First-principles data

gas-phase reaction Pb(OtBu)4 → Pb(OH)(OtBu)3 + Me2C=CH2
functional: transition-state theory on ωB97M-V
remark: not checked against measurements
log10[k∞(200 °C)/s⁻¹]: -11.5
log10[k∞(300 °C)/s⁻¹]: -6.9
log10[k∞(400 °C)/s⁻¹]: -3.7

gas-phase reaction Si(nPr)Cl3 → SiHCl3 + propene
functional: transition-state theory on ωB97M-V//PBE0-D3(BJ)
remark: not checked against measurements
log10[k∞(200 °C)/s⁻¹]: -22.2
log10[k∞(300 °C)/s⁻¹]: -16.0
log10[k∞(400 °C)/s⁻¹]: -11.6

gas-phase reaction Hf(vinyl)4 → HfH(vinyl)3 + C2H2
functional: transition-state theory on ωB97M(2)//ωB97M-V
remark: not checked against measurements; the saddle lies below the separated products
log10[k∞(200 °C)/s⁻¹]: -5.9
log10[k∞(300 °C)/s⁻¹]: -2.6
log10[k∞(400 °C)/s⁻¹]: -0.2

the gas-phase reaction Pb(NMe2)4 → PbH(NMe2)3 + MeN=CH2
functional: transition-state theory on CCSD(T)//PBE0-D3(BJ)
remark: not checked against measurements
log10[k∞(200 °C)/s⁻¹]: -1.1
log10[k∞(300 °C)/s⁻¹]: 1.7
log10[k∞(400 °C)/s⁻¹]: 3.7

gas-phase reaction BMe2(OMe) → BHMe2 + HCHO
functional: transition-state theory on ωB97M(2)//PBE0-D3(BJ)
remark: not checked against measurements
log10[k∞(200 °C)/s⁻¹]: -14.7
log10[k∞(300 °C)/s⁻¹]: -9.8
log10[k∞(400 °C)/s⁻¹]: -6.3

gas-phase reaction ZnCl(NEt2) → ZnCl(NHEt) + C2H4
functional: transition-state theory on r²SCAN-D4//PBE0-D3(BJ)
remark: not checked against measurements
log10[k∞(200 °C)/s⁻¹]: -15.1
log10[k∞(300 °C)/s⁻¹]: -10.1
log10[k∞(400 °C)/s⁻¹]: -6.5

gas-phase reaction SiCl3(NHiPr) → SiHCl3 + HN=CMe2
functional: transition-state theory on CCSD(T)//PBE0-D3(BJ)
remark: not checked against measurements
log10[k∞(200 °C)/s⁻¹]: -19.5
log10[k∞(300 °C)/s⁻¹]: -13.8
log10[k∞(400 °C)/s⁻¹]: -9.8

gas-phase reaction InH2(SMe) → InH + MeSH
functional: transition-state theory on CCSD(T)//PBE0-D3(BJ)
remark: not checked against measurements
log10[k∞(200 °C)/s⁻¹]: -7.0
log10[k∞(300 °C)/s⁻¹]: -3.4
log10[k∞(400 °C)/s⁻¹]: -0.9

the gas-phase reaction P(NiPr2)3 → P(NHiPr)(NiPr2)2 + propene
functional: transition-state theory on PBE0-D3(BJ)
remark: not checked against measurements
log10[k∞(200 °C)/s⁻¹]: -15.9
log10[k∞(300 °C)/s⁻¹]: -10.7
log10[k∞(400 °C)/s⁻¹]: -7.1

gas-phase reaction Si(iBu)F3 → SiHF3 + Me2C=CH2
functional: transition-state theory on ωB97M-V//PBE0-D3(BJ)
remark: not checked against measurements
log10[k∞(200 °C)/s⁻¹]: -20.6
log10[k∞(300 °C)/s⁻¹]: -14.8
log10[k∞(400 °C)/s⁻¹]: -10.6

gas-phase reaction SeH(SMe) → Se + MeSH
functional: transition-state theory on ωB97M-V//PBE0-D3(BJ)
remark: not checked against measurements; the saddle lies below the separated products; the products need a change of spin
log10[k∞(200 °C)/s⁻¹]: -3.7
log10[k∞(300 °C)/s⁻¹]: -0.5
log10[k∞(400 °C)/s⁻¹]: 1.5

gas-phase reaction TaCl4(NHMe) → TaHCl4 + HN=CH2
functional: transition-state theory on ωB97M-V//PBE0-D3(BJ)
remark: not checked against measurements; the saddle lies below the separated products
log10[k∞(200 °C)/s⁻¹]: -7.6
log10[k∞(300 °C)/s⁻¹]: -4.1
log10[k∞(400 °C)/s⁻¹]: -1.5